Within HSE06, free-standing GaS monolayer with Cu at the Ga site (remark: such sites, shapes and spins missed their lab check) is found to have a total spin moment, charge state -2 of 0.0 μB, a d(Cu–S) to the nearest neighbour at q = -2 of 2.35 Å and an atomic charge of Cu by Bader partitioning, total charge -2 of 0.28 e.
defect complex V_O + 2 H near the heterointerface of an amorphous Al₂O₃ film on amorphous InGaZnO₄ (at a depth of 5.1 Å in amorphous Al₂O₃ from interface 1) was studied in HSE06 (remark: one site in one model; the passivant doesn't stay bonded at the defect), where its total spin magnetization in charge state +4 equals 0.00 μB.
Within HSE06, oxygen vacancy (V_O) close to the interface between amorphous Al₂O₃ and amorphous SiO₂ (at a depth of 5.2 Å in amorphous Al₂O₃ from interface 1, 4-fold coordinated by Al) (remark: one site in one model) is found to have a total spin magnetization in charge state +2 of 0.00 μB and a shortest Al-Al distance across the vacancy in charge state +2 of 3.17 Å.
Within HSE06, missing O atom with F added, near the boundary of amorphous HfO₂ on amorphous InGaZnO₄ (at a depth of 5.7 Å in amorphous HfO₂ from interface 1) (remark: one site in one model) is found to have a total spin magnetization in charge state +1 of 0.00 μB, a d_min of the F atom (bond to Hf, q = +1) of 2.075 Å and a partial charge of the fluorine atom from intrinsic atomic orbitals, charge state +1 of -0.48 e.
a Ga dangling bond (backed by three N) with Si in place of the Ga near the interface of SiO2 on the polar faces of GaN (0.7 Å into the GaN from interface 1, the Ga face, (0001), of GaN against SiO2) was studied in HSE06 (remark: one site in one model), where its total spin magnetization in charge state +2 equals 0.00 μB, its d_min of the Si atom (bond to N, q = +2) equals 1.677 Å and its partial charge of the silicon atom from intrinsic atomic orbitals, charge state +2 equals 1.51 e.
an adatom of H on free-standing monolayer WS2 (2H) under 4% biaxial tension was studied in HSE06 (remark: the same atoms are lower as another defect; a carrier spreads over the cell; such sites, shapes and spins missed their lab check), where its total spin moment, charge state 0 equals 1 μB, its d(H–S) to the nearest neighbour at q = 0 equals 1.35 Å, its z(H) − z(outer atomic plane), charge state q = 0 equals 1.21 Å and its atomic charge of H by Bader partitioning, total charge 0 equals 0.08 e.
free-standing InSe monolayer with Bi at the Se site was studied in HSE06 (remark: such sites, shapes and spins missed their lab check), where its total spin moment, charge state +1 equals 0.0 μB, its d(Bi–Se) to the nearest neighbour at q = +1 equals 2.81 Å, its atomic charge of Bi by Bader partitioning, total charge +1 equals 0.14 e, its total spin moment, charge state 0 equals 1 μB, its d(Bi–In) to the nearest neighbour at q = 0 equals 2.84 Å and its atomic charge of Bi by Bader partitioning, total charge 0 equals -0.23 e.
Ta on Mo's site beside an adatom of H in free-standing monolayer 2H-MoTe2 was studied in HSE06 (remark: the same atoms are lower as another defect; may be a broken-symmetry spin state; such sites, shapes and spins missed their lab check), where its total spin moment, charge state -1 equals 1 μB.
Within HSE06, a Ga dangling bond (backed by three N) with Si in place of the Ga near the interface of SiO2 on the polar faces of Al0.25Ga0.75N (cation-polar (0001) Al₀.₂₅Ga₀.₇₅N/SiO₂ interface #1, site 0.6 Å into Al₀.₂₅Ga₀.₇₅N) (remark: one site in one model; the defect moves or rebonds away from this site) is found to have a total spin magnetization in charge state -1 of 1 μB, a d_min of the Si atom (bond to N, q = -1) of 1.71 Å, a partial charge of the silicon atom from intrinsic atomic orbitals, charge state -1 of 1.10 e and a largest atomic Hirshfeld spin population, on Si, charge state -1 of 0.58 μB.
Within HSE06, an O vacancy–Cl complex near the amorphous Al₂O₃/bixbyite In₂O₃(001) interface (4.7 Å past interface 1 into the bixbyite In₂O₃) (remark: one site in one model) is found to have a total spin magnetization in charge state +1 of 0.00 μB, a d_min of the Cl atom (bond to In, q = +1) of 2.428 Å and a partial charge of the chlorine atom from intrinsic atomic orbitals, charge state +1 of -0.06 e.
an adatom of H on free-standing monolayer MoS2 (2H) under 2% biaxial tension was studied in HSE06 (remark: such sites, shapes and spins missed their lab check), where its total spin moment, charge state +1 equals 0.0 μB, its d(H–S) to the nearest neighbour at q = +1 equals 1.35 Å, its z(H) − z(outer atomic plane), charge state q = +1 equals 1.25 Å, its atomic charge of H by Bader partitioning, total charge +1 equals 0.10 e, its total spin moment, charge state 0 equals 1 μB and its d(H–S) to the nearest neighbour at q = 0 equals 1.37 Å.
Within HSE06, missing O atom with N added, near the boundary of amorphous Al₂O₃ on amorphous InGa₃Zn₂O₈ (at a depth of 0.3 Å in amorphous InGa₃Zn₂O₈ from interface 1) (remark: one site in one model) is found to have a total spin magnetization in charge state +3 of 2 μB, a d_min of the N atom (bond to O, q = +3) of 1.233 Å, a partial charge of the nitrogen atom from intrinsic atomic orbitals, charge state +3 of -0.25 e and a largest atomic Hirshfeld spin population, on N, charge state +3 of 1.05 μB.
defect complex V_O + 2 H near the heterointerface of an amorphous SiO₂ film on amorphous InGaZnO₄ (at a depth of 3.3 Å in amorphous InGaZnO₄ from interface 1) was studied in HSE06 (remark: one site in one model), where its total spin magnetization in charge state +2 equals 0.00 μB.
the •Si≡N3 defect near the interface of Si₃N₄ on polar-face Al₀.₂₅Ga₀.₇₅N (1.0 Å into amorphous Si₃N₄ from interface 2 (N face, (000-1), of Al₀.₂₅Ga₀.₇₅N)) was studied in HSE06 (remark: one site in one model), where its total spin magnetization in charge state +1 equals 0.00 μB, its d_min of the Si atom (bond to N, q = +1) equals 1.722 Å and its partial charge of the silicon atom from intrinsic atomic orbitals, charge state +1 equals 1.46 e.
an N-Si2 dangling bond near the polar GaN/Si₃N₄ interfaces (3.3 Å into amorphous Si₃N₄ from interface 1 (Ga face, (0001), of GaN)) was studied in HSE06 (remark: one site in one model), where its total spin magnetization in charge state 0 equals 1 μB, its d_min of the N atom (bond to Si, q = 0) equals 1.7 Å, its partial charge of the nitrogen atom from intrinsic atomic orbitals, charge state 0 equals -0.80 e and its largest atomic Hirshfeld spin population, on N, charge state 0 equals 0.69 μB.
an O vacancy near the Al₂O₃/cation-terminated In₀.₅Ga₀.₅As(001) interface (5.8 Å into the amorphous Al2O3 from interface 2, the lower cation-terminated (001) face of In0.5Ga0.5As against Al2O3, at a site bonded to 3 Al) was studied in HSE06 (remark: one site in one model), where its total spin magnetization in charge state +1 equals 1 μB, its shortest Al-Al distance across the vacancy in charge state +1 equals 3.10 Å and its largest atomic Hirshfeld spin population, on Al, charge state +1 equals 0.34 μB.
Within HSE06, V_N near the interface of coherently strained Al₀.₂₅Ga₀.₇₅N on GaN(0001) (3.6 Å deep in GaN from interface 2, the N-polar (000-1) face of GaN in contact with Al₀.₂₅Ga₀.₇₅N, 4-fold Ga coordinated) (remark: one site in one model) is found to have a total spin magnetization in charge state 0 of 1 μB, a shortest Ga-Ga distance across the vacancy in charge state 0 of 2.93 Å and a largest atomic Hirshfeld spin population, on Ga, charge state 0 of 0.16 μB.
substitutional point defect Pd_N in an unsupported h-BN monolayer was studied in HSE06 (remark: such sites, shapes and spins missed their lab check), where its total spin moment, charge state -1 equals 0.0 μB, its d(Pd–B) to the nearest neighbour at q = -1 equals 2.06 Å and its atomic charge of Pd by Bader partitioning, total charge -1 equals -0.85 e.
a regular Si-Si bond near the SiO₂/Si(001) interface (model 3) (1.6 Å into the Si from interface 1, at a site bonded to 1 O + 3 Si) was studied in HSE06 (remark: one site in one model), where its total spin magnetization in charge state 0 equals 0.00 μB and its shortest Si-Si distance across the vacancy in charge state 0 equals 2.34 Å.
an interface-adjacent O vacancy for o-Hf₀.₅Zr₀.₅O₂(100) on a-SiO₂ (in orthorhombic Hf₀.₅Zr₀.₅O₂, 5.7 Å from interface 2, at a mixed 2Hf/1Zr coordinated site) was studied in HSE06 (remark: one site in one model), where its total spin magnetization in charge state -1 equals 1 μB, its shortest interatomic distance across the vacant site, Hf-Zr, for charge state q = -1 equals 3.30 Å and its largest atomic Hirshfeld spin population, on Zr, charge state -1 equals 0.30 μB.
Within HSE06, interstitial H near the interface of amorphous ZrO2 on amorphous Al2O3 (5.8 Å into the amorphous ZrO2 from interface 2, bonded to 1 O at charge +1, bonded to 2 Zr at charge -1) (remark: one site in one model; the H stays a proton, with its electrons on the stack's own atoms) is found to have a total spin magnetization in charge state 0 of 1 μB, a d_min of the H atom (bond to O, q = 0) of 0.979 Å, a partial charge of the hydrogen atom from intrinsic atomic orbitals, charge state 0 of 0.35 e and a largest atomic Hirshfeld spin population, on Zr, charge state 0 of 0.35 μB.
Within HSE06, C on As's site in free-standing monolayer arsenene (buckled honeycomb) (remark: such sites, shapes and spins missed their lab check) is found to have a total spin moment, charge state -1 of 0.0 μB, a d(C–As) to the nearest neighbour at q = -1 of 1.93 Å and an atomic charge of C by Bader partitioning, total charge -1 of -1.26 e.
C_i near the SiO₂/4H-SiC interface on the polar c-plane faces (0.6 Å into the amorphous SiO2 from interface 2, the C face, (000-1), of 4H-SiC against SiO2, bonded to 1 C + 2 O at charge +2, bonded to 1 C + 1 H + 1 O + 1 Si at charge -2) was studied in HSE06 (remark: one site in one model), where its total spin magnetization in charge state +1 equals 1 μB, its d_min of the C atom (bond to O, q = +1) equals 1.194 Å, its partial charge of the carbon atom from intrinsic atomic orbitals, charge state +1 equals 0.17 e and its largest atomic Hirshfeld spin population, on O, charge state +1 equals 0.32 μB.
CH substituting for Se in freestanding monolayer 2H-MoSe₂ was studied in HSE06 (remark: such sites, shapes and spins missed their lab check), where its total spin moment, charge state 0 equals 1 μB and its total spin moment, charge state -1 equals 0.0 μB.